Q: What does DFT (r2SCAN) give for Ca5Ge2P (I4/mcm)?
A: The Pugh's ratio B/G is 1.36, the longitudinal acoustic velocity is 5.43 km s⁻¹, the transverse speed of sound is 3.31 km s⁻¹, the average acoustic velocity is 3.66 km s⁻¹, the Debye temperature is 367 K and the minimum lattice thermal conductivity κ_min is 0.76 W/(m K).

Task: estimate the DFT (r2SCAN) result for CsK(H6TeO6)(SO4) (No. 14).
Answer: Pugh's ratio B/G 2.43, longitudinal acoustic velocity 3.70 km s⁻¹, transverse speed of sound 1.91 km s⁻¹, average acoustic velocity 2.14 km s⁻¹, Debye temperature 273 K and minimum lattice thermal conductivity κ_min 0.77 W/(m K)

Q: What does DFT (r2SCAN) give for Hf2CoCu3Al2 (P3m1) (remark: metallic, and in good metals electrons carry most of the heat)?
A: The Pugh's ratio B/G is 1.76, the longitudinal acoustic velocity is 5.23 km s⁻¹, the transverse speed of sound is 2.98 km s⁻¹, the average acoustic velocity is 3.31 km s⁻¹, the Debye temperature is 401 K and the minimum lattice thermal conductivity κ_min is 1.0 W/(m K).

Task: estimate the DFT (r2SCAN) result for LaNi3CuZn (No. 10) (remark: metallic, and in good metals electrons carry most of the heat).
Answer: Pugh's ratio B/G 2.38, longitudinal acoustic velocity 4.84 km s⁻¹, transverse speed of sound 2.51 km s⁻¹, average acoustic velocity 2.81 km s⁻¹, Debye temperature 341 K and minimum lattice thermal conductivity κ_min 0.91 W/(m K)

Q: What does DFT (r2SCAN) give for ScZrCu2 (No. 123) (remark: metallic, and in good metals electrons carry most of the heat)?
A: The Pugh's ratio B/G is 2.81, the longitudinal acoustic velocity is 4.99 km s⁻¹, the transverse speed of sound is 2.45 km s⁻¹, the average acoustic velocity is 2.75 km s⁻¹, the Debye temperature is 318 K and the minimum lattice thermal conductivity κ_min is 0.83 W/(m K).

Experimentally, CaSnO3 (orthorhombic, Pnma) has a longitudinal speed of sound of 6.97 km/s (polycrystal) and a transverse speed of sound of 4.02 km/s (polycrystal).
Q: What does DFT (r2SCAN) give for CaSnO3 (No. 15)?
A: The Pugh's ratio B/G is 2.12, the longitudinal acoustic velocity is 7.04 km s⁻¹, the transverse speed of sound is 3.79 km s⁻¹, the average acoustic velocity is 4.23 km s⁻¹, the Debye temperature is 543 K and the minimum lattice thermal conductivity κ_min is 1.5 W/(m K).

Task: estimate the r2SCAN+rVV10 result for Rb2Li2CeSe4 (C2/m).
Answer: Pugh's ratio B/G 1.75, longitudinal acoustic velocity 3.56 km s⁻¹, transverse speed of sound 2.03 km s⁻¹, average acoustic velocity 2.25 km s⁻¹, Debye temperature 222 K and minimum lattice thermal conductivity κ_min 0.47 W/(m K)

Q: What does r2SCAN+rVV10 give for Ag2SiF7 (No. 15)?
A: The Pugh's ratio B/G is 2.80, the longitudinal acoustic velocity is 4.01 km s⁻¹, the transverse speed of sound is 1.97 km s⁻¹, the average acoustic velocity is 2.22 km s⁻¹, the Debye temperature is 288 K and the minimum lattice thermal conductivity κ_min is 0.85 W/(m K).

Task: estimate the r2SCAN+rVV10 result for C3H7NS (No. 19).
Answer: Pugh's ratio B/G 2.55, longitudinal acoustic velocity 3.59 km s⁻¹, transverse speed of sound 1.82 km s⁻¹, average acoustic velocity 2.04 km s⁻¹, Debye temperature 286 K and minimum lattice thermal conductivity κ_min 0.89 W/(m K)

Task: estimate the DFT (r2SCAN) result for YAg2SbS4 (No. 10).
Answer: Pugh's ratio B/G 3.65, longitudinal acoustic velocity 4.18 km s⁻¹, transverse speed of sound 1.87 km s⁻¹, average acoustic velocity 2.11 km s⁻¹, Debye temperature 227 K and minimum lattice thermal conductivity κ_min 0.57 W/(m K)

Q: What does DFT (r2SCAN) give for WMn2Pt9 (No. 123) (remark: metallic, and in good metals electrons carry most of the heat)?
A: The Pugh's ratio B/G is 2.44, the longitudinal acoustic velocity is 4.48 km s⁻¹, the transverse speed of sound is 2.31 km s⁻¹, the average acoustic velocity is 2.59 km s⁻¹, the Debye temperature is 311 K and the minimum lattice thermal conductivity κ_min is 0.83 W/(m K).

In experiments on AlP (F-43m), the Debye temperature is 687 K (300 K).
Q: What does DFT (r2SCAN) give for AlP (No. 136)?
A: The Pugh's ratio B/G is 2.37, the longitudinal acoustic velocity is 7.59 km s⁻¹, the transverse speed of sound is 3.95 km s⁻¹, the average acoustic velocity is 4.42 km s⁻¹, the Debye temperature is 473 K and the minimum lattice thermal conductivity κ_min is 1.1 W/(m K).

Q: What does DFT (r2SCAN) give for BaY6Si3B6O24F2 (No. 156)?
A: The Pugh's ratio B/G is 2.07, the longitudinal acoustic velocity is 7.40 km s⁻¹, the transverse speed of sound is 4.01 km s⁻¹, the average acoustic velocity is 4.48 km s⁻¹, the Debye temperature is 600 K and the minimum lattice thermal conductivity κ_min is 1.7 W/(m K).

Task: estimate the r2SCAN+rVV10 result for Y5Bi3S (P63/mcm) (remark: metallic, and in good metals electrons carry most of the heat).
Answer: Pugh's ratio B/G 1.65, longitudinal acoustic velocity 4.10 km s⁻¹, transverse speed of sound 2.38 km s⁻¹, average acoustic velocity 2.64 km s⁻¹, Debye temperature 264 K and minimum lattice thermal conductivity κ_min 0.56 W/(m K)

Q: What does DFT (r2SCAN) give for Rh6IrPt (P4/mmm) (remark: metallic, and in good metals electrons carry most of the heat)?
A: The Pugh's ratio B/G is 1.80, the longitudinal acoustic velocity is 5.85 km s⁻¹, the transverse speed of sound is 3.30 km s⁻¹, the average acoustic velocity is 3.68 km s⁻¹, the Debye temperature is 454 K and the minimum lattice thermal conductivity κ_min is 1.2 W/(m K).

Q: What does DFT (r2SCAN) give for Sr4GeP (No. 123) (remark: metallic, and in good metals electrons carry most of the heat)?
A: The Pugh's ratio B/G is 1.72, the longitudinal acoustic velocity is 4.07 km s⁻¹, the transverse speed of sound is 2.33 km s⁻¹, the average acoustic velocity is 2.59 km s⁻¹, the Debye temperature is 237 K and the minimum lattice thermal conductivity κ_min is 0.46 W/(m K).

Q: What does DFT (r2SCAN) give for Ta5Fe (No. 123) (remark: metallic, and in good metals electrons carry most of the heat)?
A: The Pugh's ratio B/G is 2.92, the longitudinal acoustic velocity is 4.30 km s⁻¹, the transverse speed of sound is 2.09 km s⁻¹, the average acoustic velocity is 2.34 km s⁻¹, the Debye temperature is 272 K and the minimum lattice thermal conductivity κ_min is 0.72 W/(m K).

Q: What does DFT (r2SCAN) give for CaHfRh (No. 129) (remark: metallic, and in good metals electrons carry most of the heat)?
A: The Pugh's ratio B/G is 3.37, the longitudinal acoustic velocity is 3.48 km s⁻¹, the transverse speed of sound is 1.61 km s⁻¹, the average acoustic velocity is 1.81 km s⁻¹, the Debye temperature is 186 K and the minimum lattice thermal conductivity κ_min is 0.44 W/(m K).

Task: estimate the DFT (r2SCAN) result for YMoSi (No. 62) (remark: metallic, and in good metals electrons carry most of the heat).
Answer: Pugh's ratio B/G 1.64, longitudinal acoustic velocity 6.01 km s⁻¹, transverse speed of sound 3.49 km s⁻¹, average acoustic velocity 3.87 km s⁻¹, Debye temperature 431 K and minimum lattice thermal conductivity κ_min 1.0 W/(m K)

Q: What does r2SCAN+rVV10 give for Sr2ZnSbAs (No. 11)?
A: The Pugh's ratio B/G is 1.96, the longitudinal acoustic velocity is 3.57 km s⁻¹, the transverse speed of sound is 1.97 km s⁻¹, the average acoustic velocity is 2.19 km s⁻¹, the Debye temperature is 209 K and the minimum lattice thermal conductivity κ_min is 0.43 W/(m K).

Task: estimate the DFT (r2SCAN) result for Mg2TiFeRh4 (P4/mmm) (remark: metallic, and in good metals electrons carry most of the heat).
Answer: Pugh's ratio B/G 2.00, longitudinal acoustic velocity 5.94 km s⁻¹, transverse speed of sound 3.26 km s⁻¹, average acoustic velocity 3.63 km s⁻¹, Debye temperature 447 K and minimum lattice thermal conductivity κ_min 1.2 W/(m K)

Task: estimate the DFT (r2SCAN) result for SrPt2In5 (Immm) (remark: metallic, and in good metals electrons carry most of the heat).
Answer: Pugh's ratio B/G 2.22, longitudinal acoustic velocity 3.55 km s⁻¹, transverse speed of sound 1.88 km s⁻¹, average acoustic velocity 2.11 km s⁻¹, Debye temperature 219 K and minimum lattice thermal conductivity κ_min 0.49 W/(m K)

Q: What does DFT (r2SCAN) give for Sn3W(PO4)6 (No. 146)?
A: The Pugh's ratio B/G is 1.44, the longitudinal acoustic velocity is 5.34 km s⁻¹, the transverse speed of sound is 3.21 km s⁻¹, the average acoustic velocity is 3.55 km s⁻¹, the Debye temperature is 441 K and the minimum lattice thermal conductivity κ_min is 1.1 W/(m K).

Task: estimate the r2SCAN+rVV10 result for Ca2SnTe3 (No. 164).
Answer: Pugh's ratio B/G 1.61, longitudinal acoustic velocity 3.96 km s⁻¹, transverse speed of sound 2.31 km s⁻¹, average acoustic velocity 2.56 km s⁻¹, Debye temperature 239 K and minimum lattice thermal conductivity κ_min 0.47 W/(m K)

Q: What does DFT (r2SCAN) give for CrP2O8 (No. 15)?
A: The Pugh's ratio B/G is 1.01, the longitudinal acoustic velocity is 5.54 km s⁻¹, the transverse speed of sound is 3.62 km s⁻¹, the average acoustic velocity is 3.97 km s⁻¹, the Debye temperature is 505 K and the minimum lattice thermal conductivity κ_min is 1.3 W/(m K).

Q: What does r2SCAN+rVV10 give for Ba6Bi2ON (No. 225) (remark: metallic, and in good metals electrons carry most of the heat)?
A: The Pugh's ratio B/G is 1.65, the longitudinal acoustic velocity is 3.44 km s⁻¹, the transverse speed of sound is 1.99 km s⁻¹, the average acoustic velocity is 2.21 km s⁻¹, the Debye temperature is 206 K and the minimum lattice thermal conductivity κ_min is 0.40 W/(m K).

Task: estimate the DFT (r2SCAN) result for MgZr2O5 (No. 63).
Answer: Pugh's ratio B/G 2.44, longitudinal acoustic velocity 7.34 km s⁻¹, transverse speed of sound 3.78 km s⁻¹, average acoustic velocity 4.23 km s⁻¹, Debye temperature 529 K and minimum lattice thermal conductivity κ_min 1.5 W/(m K)

Q: What does DFT (r2SCAN) give for Ta3Nb4Zn (P4/mmm) (remark: metallic, and in good metals electrons carry most of the heat)?
A: The Pugh's ratio B/G is 3.96, the longitudinal acoustic velocity is 4.56 km s⁻¹, the transverse speed of sound is 1.98 km s⁻¹, the average acoustic velocity is 2.24 km s⁻¹, the Debye temperature is 257 K and the minimum lattice thermal conductivity κ_min is 0.70 W/(m K).

Task: estimate the DFT (r2SCAN) result for La4Rh3Cu (No. 25) (remark: metallic, and in good metals electrons carry most of the heat).
Answer: Pugh's ratio B/G 4.62, longitudinal acoustic velocity 3.36 km s⁻¹, transverse speed of sound 1.38 km s⁻¹, average acoustic velocity 1.56 km s⁻¹, Debye temperature 161 K and minimum lattice thermal conductivity κ_min 0.41 W/(m K)

Q: What does DFT (r2SCAN) give for Sc3Ni4Al2 (C2/m) (remark: metallic, and in good metals electrons carry most of the heat)?
A: The Pugh's ratio B/G is 2.54, the longitudinal acoustic velocity is 5.72 km s⁻¹, the transverse speed of sound is 2.91 km s⁻¹, the average acoustic velocity is 3.26 km s⁻¹, the Debye temperature is 389 K and the minimum lattice thermal conductivity κ_min is 1.0 W/(m K).

Task: estimate the r2SCAN+rVV10 result for C5H7N5O6 (No. 2).
Answer: Pugh's ratio B/G 2.49, longitudinal acoustic velocity 4.65 km s⁻¹, transverse speed of sound 2.38 km s⁻¹, average acoustic velocity 2.66 km s⁻¹, Debye temperature 385 K and minimum lattice thermal conductivity κ_min 1.2 W/(m K)

Task: estimate the DFT (r2SCAN) result for CaMg4S5 (No. 12).
Answer: Pugh's ratio B/G 1.45, longitudinal acoustic velocity 7.34 km s⁻¹, transverse speed of sound 4.40 km s⁻¹, average acoustic velocity 4.87 km s⁻¹, Debye temperature 546 K and minimum lattice thermal conductivity κ_min 1.3 W/(m K)